Within HSE06 on r²SCAN geometries, a Zn atom (neighbours O at 1.90, 1.97 and 2.03 Å; H at 1.78 Å; nearest metal Zn at 3.01 Å; 1.78 Å from the defect) at an O vacancy holding two H (charge +2; as one H on metal and a hydroxyl; the missing O was bonded to 3 In and 1 Zn; nearest metals In at 1.8 Å, Zn at 2.0 Å, In at 2.4 Å, In at 2.6 Å and Ga at 3.5 Å) in InGaZnO4 in the amorphous phase (remark: such values missed their lab check; a learned potential made the glass; includes a lasting rearrangement of the glass) is found to have a ⁶⁷Zn quadrupole coupling constant (C_Q) of -27.1 MHz and a quadrupolar asymmetry of 0.60.